DFT results

MnCo₂Ni₉ in P4/mmm | PBEsol | bulk modulus 221 GPa